Calculated properties

Formula	Symmetry	System	Method	Remark	E_form [eV]
NiPdCo2Te6	#146	neutral Vac_Te (site 2 of 2), 30-atom simulation cell, with respect to the elemental phases	HSE06 hybrid DFT	doubtful: it includes the strain energy of another functional's geometry	1.22
Re2Mo3S7Te3	#8	neutral Vac_S (site 4 of 7), 30-atom simulation cell, with respect to the elemental phases	rev-vdW-DF2	doubtful: it includes the strain energy of another functional's geometry	2.54
PdGaF6	P-1	neutral F vacancy (site 3 of 3), 32-atom cell, from the pure elements	DFT (PBEsol)	-	2.24
Sc4ZrCu	P4/mmm	neutral Sc-on-Cu antisite, 24-atom cell, from the pure elements	r2SCAN meta-GGA	-	1.79
MoWTaP3	#146	neutral W_i, 24-atom simulation cell, with respect to the elemental phases	PET-MAD-S 1.6 (machine-learned potential)	-	8.10
PtCr	#123	neutral Pt_Cr, supercell of 32 atoms, under chromium-rich conditions	r2SCAN meta-GGA	not the ground state; doubtful: it includes the strain energy of another functional's geometry	-0.68
CaRh4P3	P4/mmm	neutral Rh vacancy, 32-atom cell, from the pure elements	optB88-vdW	doubtful: it includes the strain energy of another functional's geometry	1.03
AlCuV2	#123	neutral Cu_V, 32-atom simulation cell, with respect to the elemental phases	HSE06 hybrid DFT	doubtful: it includes the strain energy of another functional's geometry	0.70